{"formula": "PbSiGe6", "sg": "I-4", "case": "+3% biaxial strain in the (001) plane, other dimensions held", "xc": "TASK", "DOS within ~0.2 eV of E_F [states/eV per atom]": 0.007}
{"formula": "HfWN2", "sg": "P-6m2", "xc": "HSE06", "DOS within ~0.2 eV of E_F [states/eV per atom]": 0.325, "mean Fermi speed [10⁵ m/s]": 6.952}
{"formula": "ZrTaCN", "sg": "Pmm2, No. 25", "case": "on the lattice of HfZrCN", "xc": "r2SCAN", "DOS within ~0.2 eV of E_F [states/eV per atom]": 0.225}
{"formula": "Sn2Au2Ba", "sg": "I4/mmm, No. 139", "case": "on the lattice of BaAu2Ga2", "xc": "WC", "DOS within ~0.2 eV of E_F [states/eV per atom]": 0.400}
{"formula": "AuNbTa", "sg": "P4/nmm, No. 129", "case": "on the lattice of TaNbPd", "xc": "HSE12", "DOS within ~0.2 eV of E_F [states/eV per atom]": 0.477}
{"formula": "ordered Sn0.25Si0.75", "sg": "Cmcm, No. 63", "case": "-1% biaxial strain in the (001) plane", "xc": "r2SCAN", "DOS within ~0.2 eV of E_F [states/eV per atom]": 0.092, "E_strained − E_unstrained [meV per atom]": 2.278, "direction-averaged in-plane stress σ_ip (positive for tension) [GPa]": -1.649}
{"formula": "GeNb3C3Sn", "sg": "Pmm2, No. 25", "case": "+1.5% biaxial strain in the (001) plane, other dimensions held", "xc": "r2SCAN+SOC", "DOS within ~0.2 eV of E_F [states/eV per atom]": 0.463}
{"formula": "Cu4AlRh", "sg": "P4/mmm, No. 123", "xc": "r2SCAN+SOC", "DOS within ~0.2 eV of E_F [states/eV per atom]": 0.472}
{"formula": "Cr2SiMoC4", "sg": "P3m1, No. 156", "case": "on the lattice of Ti2SiMoC4", "xc": "mBEEF", "DOS within ~0.2 eV of E_F [states/eV per atom]": 0.311, "spin polarization around the Fermi energy [%]": 7.46, "maximum spin magnetic moment on a single atom [Bohr magnetons]": 2.633}
{"formula": "MoSi2-type PdTi2", "sg": "I4/mmm, No. 139", "case": "-4.5% biaxial strain in the (100) plane", "xc": "MS-B86bl", "DOS within ~0.2 eV of E_F [states/eV per atom]": 0.775, "mean Fermi speed [10⁵ m/s]": 3.578, "E_strained − E_unstrained [meV per atom]": 48.72, "direction-averaged in-plane stress σ_ip (positive for tension) [GPa]": -9.460}
{"formula": "fcc Pd", "case": "+2.4% uniaxial strain along [110]", "xc": "LDA", "DOS within ~0.2 eV of E_F [states/eV per atom]": 2.116, "mean Fermi speed [10⁵ m/s]": 3.039, "direction-averaged ω_p [eV]": 7.699, "ρ_0λ averaged over transport directions [10⁻¹⁶ Ω m²]": 3.959, "E_strained − E_unstrained [meV per atom]": 3.368, "uniaxial stress σ (positive in tension) [GPa]": 2.756, "lab value": "unstrained Pd (Fm-3m): plasma energy 5.67 eV (from infrared Drude fit, optical)"}
{"formula": "HfBaP2", "sg": "R-3m, No. 166", "xc": "LDA", "DOS within ~0.2 eV of E_F [states/eV per atom]": 0.198, "mean Fermi speed [10⁵ m/s]": 5.742}
{"formula": "Al3CuY2", "sg": "P3m1, No. 156", "xc": "rev-vdW-DF2", "DOS within ~0.2 eV of E_F [states/eV per atom]": 0.469}
{"formula": "Pt8Co", "sg": "I4/mmm, No. 139", "case": "+0.75% biaxial strain in the (001) plane", "xc": "PBEsol", "DOS within ~0.2 eV of E_F [states/eV per atom]": 1.374, "spin polarization around the Fermi energy [%]": -33.69, "maximum spin magnetic moment on a single atom [Bohr magnetons]": 2.127, "E_strained − E_unstrained [meV per atom]": 1.523, "direction-averaged in-plane stress σ_ip (positive for tension) [GPa]": 2.070}
{"formula": "Pb3Ge5", "sg": "Amm2, No. 38", "case": "+2.25% biaxial strain in the (010) plane, other dimensions held", "xc": "PBEsol", "DOS within ~0.2 eV of E_F [states/eV per atom]": 0.251, "E_strained − E_unstrained [meV per atom]": 8.688, "direction-averaged in-plane stress σ_ip (positive for tension) [GPa]": 1.917}
{"formula": "Sc2PO", "sg": "R-3m, No. 166", "xc": "PBEsol", "DOS within ~0.2 eV of E_F [states/eV per atom]": 0.353, "mean Fermi speed [10⁵ m/s]": 5.440, "G_VRH [GPa]": 78.43, "isotropic Young's modulus in the Voigt–Reuss–Hill (VRH) scheme [GPa]": 196.5, "c11 [GPa]": 214.7, "c12 [GPa]": 87.99}
{"formula": "Cu5Pd", "sg": "Cmmm, No. 65", "xc": "r2SCAN", "DOS within ~0.2 eV of E_F [states/eV per atom]": 0.295}
{"formula": "TaTiPd2Cu2Al2", "sg": "P-4m2", "xc": "SCAN", "DOS within ~0.2 eV of E_F [states/eV per atom]": 0.252}
{"formula": "Zn3Zr", "sg": "P63/mmc, No. 194", "xc": "rMS-RPBEl", "DOS within ~0.2 eV of E_F [states/eV per atom]": 0.407}
{"formula": "AgPt7", "sg": "Fm-3m, No. 225", "xc": "PBEsol", "remark": "doubtful", "DOS within ~0.2 eV of E_F [states/eV per atom]": 1.313}
{"formula": "WGe2", "sg": "I4/mmm, No. 139", "case": "+0.5% uniaxial strain along [110]", "xc": "r2SCAN", "DOS within ~0.2 eV of E_F [states/eV per atom]": 0.206, "mean Fermi speed [10⁵ m/s]": 4.603, "E_strained − E_unstrained [meV per atom]": 0.440, "uniaxial stress σ (positive in tension) [GPa]": 1.942}
{"formula": "Ga2InBSb4", "sg": "Pm, No. 6", "xc": "PBEsol", "DOS within ~0.2 eV of E_F [states/eV per atom]": 0.068, "G_VRH [GPa]": 30.00, "isotropic Young's modulus in the Voigt–Reuss–Hill (VRH) scheme [GPa]": 76.22, "VRH Poisson's ratio": 0.270, "empirically predicted hardness H_V [GPa]": 4.530, "polycrystalline longitudinal sound velocity [km s⁻¹]": 4.064}
{"formula": "CuGeTe", "sg": "Pmn21, No. 31", "case": "on the lattice of PdGeTe", "xc": "r2SCAN+SOC", "DOS within ~0.2 eV of E_F [states/eV per atom]": 0.476}
{"formula": "ZrC", "sg": "P6/mmm", "xc": "r2SCAN", "DOS within ~0.2 eV of E_F [states/eV per atom]": 0.442}